Relaxed structures from a DFT study of the reaction NbF5* + H* → NbF4* + HF* on Si-terminated NbSi2(10-12) precovered with 9.8 H per nm²

They can include metastable forms and reference structures, such as a clean host or a free molecule. Learned potentials proposed many of the starting structures, and made any amorphous part.

A slab (H15Nb27Si60), relaxed in rev-vdW-DF2 with the first 45 atoms held:
102
Lattice="14.3393 0 0 -4.658 10.7008 0 0 0 25" pbc="T T F"
Si 10.837 1.617 6
Si 6.56 2.243 6.037
Si -0.275 5.184 6
Si 9.787 5.81 6.037
Si 2.952 8.751 6
Si -1.325 9.377 6.037
Si 13.782 0.504 6.487
Si 2.67 4.071 6.487
Si 5.897 7.638 6.487
Nb 8.364 0.541 6.881
Si 4.105 1.081 6.863
Nb 11.592 4.108 6.881
Si 7.332 4.648 6.863
Nb 0.479 7.674 6.881
Si 10.559 8.215 6.863
Nb 0.284 2.986 7.313
Nb 3.511 6.553 7.313
Nb 6.738 10.12 7.313
Nb 1.702 0.082 7.744
Nb 4.929 3.648 7.744
Nb 8.156 7.215 7.744
Si 9.119 3.031 7.763
Si -1.993 6.598 7.763
Si 1.234 10.165 7.763
Si 12.238 1.901 8.138
Si 1.126 5.468 8.138
Si 4.353 9.035 8.138
Si 6.803 2.023 8.588
Si 2.526 2.649 8.626
Si 10.03 5.59 8.588
Si 5.753 6.216 8.626
Si -1.082 9.157 8.588
Si 8.981 9.783 8.626
Si 9.748 0.911 9.076
Si -1.364 4.478 9.076
Si 1.863 8.045 9.076
Nb 4.331 0.947 9.47
Si 0.071 1.487 9.451
Nb 7.558 4.514 9.47
Si 3.298 5.054 9.451
Nb 10.785 8.081 9.47
Si 6.525 8.621 9.451
Nb 10.589 3.393 9.901
Nb -0.523 6.96 9.901
Nb 2.704 10.526 9.901
Si 5.085 3.438 10.337
Nb 0.889 4.06 10.307
Si 8.308 7.002 10.335
Nb 4.112 7.614 10.284
Si -2.79 10.562 10.326
Nb 11.988 0.497 10.371
Si 8.212 2.283 10.716
Si 11.452 5.86 10.704
Si 0.321 9.425 10.701
Si 2.715 2.402 11.183
Si 12.831 3.044 11.193
Si 5.925 5.997 11.243
Si 1.726 6.625 11.173
Si 9.184 9.525 11.175
Si 4.947 10.178 11.188
Si 5.696 1.328 11.691
Si 8.966 4.848 11.667
Si -2.179 8.461 11.693
Nb 0.285 1.351 11.977
Nb 3.485 4.92 12.01
Si 10.406 1.844 12.076
Si -0.667 5.422 12.106
Nb 6.741 8.483 12.078
Si 2.559 9.012 12.073
Nb 3.324 0.226 12.536
Nb 6.576 3.796 12.54
Nb 9.835 7.343 12.499
Nb 11.222 4.387 12.841
Nb 7.943 0.801 12.86
Si 1.097 3.905 12.913
Si 4.229 7.301 12.93
Nb 0.114 7.96 12.852
Si 12.332 0.222 13.009
Si 7.527 6.295 13.147
Si 4.218 2.773 13.18
Si -3.684 9.908 13.174
Si 8.952 3.106 13.521
Si -2.17 6.706 13.506
Si 1.011 10.288 13.506
Si 4.777 9.533 13.573
Si 1.838 6.105 13.781
H 6.881 7.655 13.849
Si -0.816 2.696 13.878
H 5.709 2.896 14.037
H 8.938 6.491 14.033
H -2.194 10.007 14.03
H 3.617 1.603 14.096
H 6.891 5.16 14.094
H 10.059 8.711 14.062
H 11.71 0.827 14.266
H 12.273 3.627 14.272
H 1.32 7.673 14.252
H 9.985 3.928 14.446
H -1.134 7.513 14.444
H 6.692 0.349 14.48
H 2.1 5.821 15.236
H -0.595 2.381 15.332
